Calculations on the (010) facet of TlFeBr3 (Pnma) (3.8 Å thick film) with HISS yield an E_vac − E_CBM of 2.85 eV.
With PET-MAD-S 1.6 (machine-learned potential), we obtain for neutral V_Y (site 1 of 2) in Y2Sc3AlN6 (Pm) (24-atom cell, μi = μi(pure element)) a defect formation energy of 8.44 eV.
With r²SCAN, we obtain for Pb_Ga in In2Ga2PAs3 (P-4m2) (1/8 substitution) an a-axis lattice constant of 4.166 angstrom, a lattice parameter c of 11.79 angstrom, an average distance from the dopant site to its 4 nearest neighbors of 2.757 angstrom and a ΔV/V (per-atom volumes) of 2.830 %.
With vdW-DF-C09, we obtain for the (100) facet of Pt2ZnGa2 (P4/mbm) (3.5 Å thick film) a density of electronic states g(E) within roughly 0.2 eV on either side of the Fermi level of 0.644 states/eV per atom.
Calculations on InAlS2 (Pnma) with r2SCAN+rVV10 yield a formation energy of -0.93 eV per atom.
Calculations on Sr_Ca in CaIr2Sn2 (Cmme) (1/6 substitution) with MACE-MPA-0 (machine-learned potential) yield a substitution energy of -0.08 eV.
With GGA-PBEsol, we obtain for the (110) facet of Sc3RuPd2 (P4/mmm) (9.1 Å thick film) a work function Φ of 3.95 eV.
Calculations on Ag_Cu in BaCuBi (P-6m2) (1/8 substitution) with LDA yield a substitution energy of -0.26 eV.
Calculations on the (110) facet of RuPdZnGa (F-43m) (8.5 Å thick film) with MS0 (remark: doubtful: it includes the strain energy of another functional's geometry) yield a specific surface energy of 1.81 J m⁻².
With r2SCAN+SOC, we obtain for the (110) surface of ScHfP2 (I41/amd) (9.2 Å film) a specific surface energy of 1.69 J m⁻².
With HISS, we obtain for a (110) film of Cu4Al (about 12 Å thick ({210} on the underlying cubic axes), with Pt for the outermost Cu) a calculated E_gap of 0.00 eV.
Calculations on the (100) surface of LaVO3 (Pnma) (5.5 Å film) with GGA-PBEsol (remark: not the ground state) yield a net magnetic moment μ of 0.40 μB per atom.